compound & symmetry & case & method & remark & surface energy [J/m²] & experiment \\
\hline
rutile TiO2 & P42/mnm & (110) surface, 16.2 Å film & r2SCAN meta-GGA & - & 0.8 & TiO2 (rutile, P42/mnm): mean surface energy 2.2 J/m² (calorimetry) \\
antifluorite Mg2Sn & Fm-3m & (111) surface, 11.8 Å film & r²SCAN+rVV10 & doubtful: it includes the strain energy of another functional's geometry & 0.6 & - \\
ordered Mg0.5Zn0.5O & P3m1 & (11-20) face, 8.2 Å slab & WC & doubtful: it includes the strain energy of another functional's geometry & 1.4 & - \\
SeSn3Te2 & P-3m1 & (10-10) face, 7.6 Å slab & SevenNet-0 (machine-learned potential) & - & 0.2 & - \\
NW & P63/mmc & (10-10) face, 4.9 Å slab & GGA-PBE & - & 1.1 & - \\
ordered Cd0.25Zn0.75O & P3m1 & (11-20) face, 6.7 Å slab & DFT-LDA & doubtful: it includes the strain energy of another functional's geometry & 1.0 & - \\
Fe2Ni9Pt & P-3m1 & (0001) face, 6.2 Å slab & GGA-PBE & - & 2.1 & - \\
BeP2Si & R3m & (11-20) face, 7.2 Å slab & r²SCAN+D3(BJ) & doubtful: it includes the strain energy of another functional's geometry & 1.2 & - \\
O4SiTi & P2/c & (001) face, 6.7 Å slab & GGA-PBEsol & - & 1.3 & - \\
InN & F-43m & (110) face, 8.9 Å slab & GGA-PBE & - & 1.3 & - \\
rock-salt LuSe & Fm-3m & (110) surface, 3.9 Å film & GGA-PBE & doubtful: it includes the strain energy of another functional's geometry & 0.8 & - \\
FePt & R-3m & (11-20) face, 6.7 Å slab & MEAM (force field) & - & 2.6 & - \\
AlBNSb & P3m1 & (11-20) face, 6.8 Å slab & PET-OMat-S (machine-learned potential) & - & 0.2 & - \\
PtNiGe2 & Pmc21 & (010) surface, 6.0 Å film & GGA-PBE & doubtful: it includes the strain energy of another functional's geometry & 1.5 & - \\
AlN & F-43m & (110) face, 6.2 Å slab & revPBE+D3(BJ) & doubtful: it includes the strain energy of another functional's geometry & 2.9 & - \\
AsEr & Fm-3m & (110) face, 4.0 Å slab & GGA-PBEsol & not the ground state & 1.1 & - \\